Calculated properties

monoclinic P21/c ZrO₂ with 6.25% cation-site Be doping and 3.12% of O sites vacant for charge compensation, fully relaxed, single Zr₃₀Be₂O₆₂ SQS | r2SCAN | average low-frequency dielectric constant at constant strain: 18.6 | lowest principal static dielectric constant at constant strain: 16.0 | median principal value of the static relative permittivity tensor, constant strain: 19.2 | highest principal static relative permittivity at constant strain: 20.6